Compound & Symmetry & System & Functional & Remark & Result \\
\hline
HfZrO4 & Pc & interstitial N, polar orthorhombic phase, Hf and Zr in alternate (001) planes, charge 0, spin 1/2, about C1 symmetry, nucleus: O with 2 Hf at 2.06 to 2.16 Å and 1 Zr at 2.11 Å, 2.59 Å from the atom with the most spin & r2SCAN on HSE06 geometries & - & quadrupole coupling eQVzz/h of ¹⁷O 1.70 MHz; net spin on the atom (in its Voronoi cell) 0.031 electrons \\
SiMeCl3 adsorbed on amorphous SiO2 with 4.1 OH per nm² & - & molecularly adsorbed at 0.69 per nm² & ωB97M-V//r2SCAN+rVV10 & the same calculation in r2SCAN+rVV10 missed its lab check; one small patch, and a learned potential made the glass; the surface is metastable, as it has a lower form & adsorption energy (negative if bound) -0.74 eV \\
corundum-type gallium sesquioxide & - & fluorine incorporated on the oxygen sublattice & r2SCAN with HSE06 band edges + a hydrogenic model with r2SCAN's band mass & the host's gap may be too narrow; this method missed its lab check & transition level above valence band (+1/0) 4.62 eV; transition level below conduction band (+1/0) 0.02 eV \\
thermal ALD of Ru on Ru(0001) from RuCl4, then NH3, then H2 & - & doses: 10 Pa for 2 s then 100 Pa for 10 s then 100 Pa for 10 s, with 5 s purges & a mean-field microkinetic model on RPBE//rev-vdW-DF2 (worse than guessing on published processes) & this model missed its lab check; no growth of Ru; that may be false, as this functional puts deposition too far uphill & net Ru growth per cycle (100 °C) 0.062 atoms/nm² \\
bare Mo(110) slab & - & Mo(CO)6 adsorbed on a full inhibitor layer of butanethiol (bound by BuSH → C4H9S* + ½ H2; 5.9 per nm²), less one molecule per cell,, A = 1.54 nm² per cell & optB88-vdW//r2SCAN+rVV10 & not checked against measurements & molecular adsorption energy (negative if bound) -0.49 eV \\
aqueous conversion of [TeCl(OH)3(H2O)2] (distorted octahedral, singlet) to [TeCl(OH)3(H2O)] (square pyramidal, singlet) & - & stoichiometry completed with H₂O(l) & ωB97M-V/SMD//B3LYP-D4 with no outer waters & not checked against measurements & standard Gibbs energy change at 25 °C -9.8 kJ/mol \\
periodic (111) heterostructure of alternating SrTiO3 and SrZrO3 perovskite layers & - & P21/c structure, 1/3 cation layers per period, no external stress, a ≤ b ≤ c in pseudocubic notation & PBEsol on r2SCAN+rVV10 geometries & this method missed its lab check & optical permittivity along a 5.01; optical permittivity along b 5.01; optical permittivity along c 5.01 \\
Si(100)-2×1:Cl, with a single Cl on every dimer atom & - & reaction GeH4 → GeH3* + H* (opening one of the surface's Si-Si bonds), 1.18 nm² surface unit cell, gas-phase pressure of 10 Pa & transition-state theory on rev-vdW-DF2//r2SCAN+rVV10 & this method missed its lab check on sticking probabilities; an approximate top, which may be no true saddle & log10 of the rate constant of the reaction from the adsorbed state in s⁻¹ (250 °C) -7.4 \\
TiN (titanium(III) nitride) & - & nitrogen vacancy paired with phosphorus incorporated on the nitrogen sublattice, at the energy minimum of the migration path & r2SCAN & a rival form or path lies close; not checked against measurements & lowest principal value of the elastic dipole (positive if it expands the crystal) 18.7 eV; middle principal value of the elastic dipole (positive if it expands the crystal) 21.0 eV; highest principal value of the elastic dipole (positive if it expands the crystal) 23.1 eV \\
cyclo[CH2CH2CH2CH2CH2CH2] adsorbed on Ir(211) & - & - & detailed balance with unit sticking on r2SCAN+rVV10//rev-vdW-DF2 & the same calculation in rev-vdW-DF2 missed its lab check on binding energies & log10 of the desorption rate constant in s⁻¹ (200 °C) 4.1; log10 of the desorption rate constant in s⁻¹ (300 °C) 6.1; log10 of the desorption rate constant in s⁻¹ (400 °C) 7.4 \\
bromellite (beryllium monoxide) & - & hafnium incorporated on the beryllium sublattice, charge state +2, free-carrier scattering neglected, defect concentration 1 × 10²⁰ cm⁻³ & PBEsol (partly with r2SCAN force constants) + T-matrix and Boltzmann transport & the same calculation in r2SCAN missed its lab check on dopants that give free carriers; the defect's scattering is probably a little low; rough, as a distortion around the defect is nearly unstable & lattice thermal conductivity at 300 K (perpendicular to c) 124 W/(m K); lattice thermal conductivity at 300 K (along c) 136 W/(m K) \\
hexagonal CdSe (cadmium(II) selenide) & #186 & 1/3[-12-10](10-10) slip, short-spacing cut, adjacent atomic layers separated by 1.25 Å & r2SCAN & - & slip vector length 4.340 Å \\
amorphous hydrogenated silicon carbonitride (a-SiCN:H) containing 39 at.% hydrogen (Si36N22C28H54 model) & - & reaction Si-H + HCl → Si-Cl + H2 of one molecule with one Si-H bond, single typical site, bond length 1.49 Å, target Si coordination: 1 H, 2 N, 1 C, leaving H coordination: 1 Si & r2SCAN+rVV10 & this method missed its lab check on reaction energies; the glass is a bond-switching model & reaction energy (from the free gas and the empty glass, with the by-product removed to the gas, negative if favourable) -0.93 eV \\
a-In–Ga–Zn–O with cation ratio In:Ga:Zn = 2:1:1 & - & In atom (bonded to 5 O; 2.84 Å from the defect) at interstitial H (charge +1; as a hydroxyl; nearest metals Zn at 2.4 Å, In at 2.6 Å, Zn at 2.6 Å, Ga at 2.7 Å and In at 2.8 Å) & LAK on r2SCAN geometries & such values missed their lab check, which had only other elements; a learned potential made the glass; includes a lasting rearrangement of the glass & quadrupole coupling C_Q of ¹¹⁵In -102 MHz \\
amorphous InGaZnO4 with a low mass density of 5.24 g cm⁻³ & - & H atom (neighbours Zn at 1.76 Å (which has 4 O); nearest O at 2.49 and 2.56 Å) with the most spin in its sphere at interstitial H (charge 0; as H on metal; nearest metals Zn at 1.8 Å, In at 2.7 Å, In at 3.0 Å, Zn at 3.4 Å and Zn at 3.5 Å) & HSE06 on r2SCAN geometries & a learned potential made the glass; this form is never the stable one in HSE06 & isotropic ¹H hyperfine coupling 1150 MHz; principal ¹H hyperfine value (smallest in size) 1147 MHz; principal ¹H hyperfine value (middle in size) 1150 MHz; principal ¹H hyperfine value (largest in size) 1153 MHz \\
gaseous C2F3Br & - & name: bromotrifluoroethylene & binary-encounter-Bethe (BEB) theory on Hartree-Fock orbitals with an ωB97M-V threshold & not checked against measurements & peak total electron-impact ionization cross section 9.13 Å²; electron energy at the peak of the ionization cross section 94 eV \\
CH3CH2CH* on ScSi(010) (Sc/Si termination, cell with c < a < b) & - & - & r2SCAN+rVV10//rev-vdW-DF2 & the same calculation in rev-vdW-DF2 missed its lab check & formation energy (against CH4(g) and H2(g)) 2.62 eV \\
Br-covered RuAl(110) at a coverage of 4.0 Br atoms/nm², starting from the clean surface & - & removal of one surface atom as Ru(g), surface area of 1.00 nm² per cell & r2SCAN+rVV10 & not checked against measurements; an upper bound; r2SCAN+rVV10's magnetism here may be an artefact & removal energy (at the easiest site found, with any ligands taken from the surface) 7.23 eV \\
a-In–Ga–Zn–O with cation ratio In:Ga:Zn = 3:1:2 & - & O atom (bonded to 1 In, 1 Ga and 1 Zn; 3.33 Å from the defect) at interstitial H (charge -1; as H on metal; nearest metals Zn at 1.7 Å, In at 2.0 Å, Ga at 2.9 Å, Zn at 2.9 Å and Zn at 3.2 Å) & r2SCAN & such values missed their lab check; a learned potential made the glass; usually not the lowest form at this charge & quadrupole coupling C_Q of ¹⁷O 5.38 MHz; field-gradient asymmetry η 0.59 \\
bare Pt(111) slab & - & MoO2Cl2 adsorbed on a full inhibitor layer of ethanol (bound by EtOH → C2H5O* + ½ H2; 4.2 per nm²), 1.67 nm² surface unit cell, gas-phase pressure of 10 Pa & transition-state theory on optB88-vdW//r2SCAN+rVV10 & not checked against measurements; the reference layer relaxed to a lower form; with estimated vibrations & log10 of the equilibrium fractional coverage by the intact molecule, ignoring reactions (400 °C) -9.7 \\
gaseous SeH(OEt) & - & name: ethoxohydridoselenium & B2GP-PLYP-D3(BJ)//ωB97X-D3(BJ) & not checked against measurements; the ion is at best metastable & adiabatic ionization energy 8.46 eV \\
the reaction BH2F* → BH2* + F* on Rh(211) & - & - & optB88-vdW//rev-vdW-DF2 & not checked against measurements & reaction energy (each species adsorbed separately) 0.56 eV \\
aqueous-phase reaction CH4O3S = CH3O3S⁻ + H⁺ & - & ligand, in any protonation state: methanesulfonate & ωB97M-V/C-PCM//B3LYP-D4 with no outer waters and a literature proton hydration energy & the same calculation in ωB97M-V/SMD missed its lab check & pKa at 25 °C -4.8 \\
bare (001) face of GaAs with the β-type centered (4×4) reconstruction & - & reaction P2(g) → P2* (adsorption of a growth species), A = 1.28 nm² per surface cell & rev-vdW-DF2//r2SCAN+rVV10 & not checked against measurements; a bond of the slab itself opens; includes a rearrangement of the surface & adsorption energy (negative if bound) -0.70 eV \\